DFT results

Q: What does r2SCAN-D4/SMD//B3LYP-D4 with 12 explicit outer waters give for the aqueous reaction [Bi(NH$_2$OH)(H$_2$O)$_7$]3+ ⇄ [Bi(NH$_2$OH)(OH)(H$_2$O)$_5$]2+ + H$_2$O + H+ (ligand, in any protonation state: hydroxylamine) (remark: the same calculation in ωB97M-V/SMD missed its lab check; the method's mean absolute error on like measurements is 2.6 log units)?
A: The ionisation constant pKa at 25 °C is 0.9.

Task: estimate the ωB97M-V/C-PCM//B3LYP-D4 with no outer waters and a literature proton hydration energy result for the reaction [Pd(C$_2$H$_4$NO$_2$)(H$_2$O)$_2$]⁺(aq) ⇌ [Pd(C$_2$H$_4$NO$_2$)(OH)(H$_2$O)](aq) + H⁺(aq) (ligand, in any protonation state: glycinate) (remark: the same calculation in ωB97M-V/SMD missed its lab check; a structure keeps a stray imaginary mode).
Answer: ionisation constant pKa at 25 °C 2.1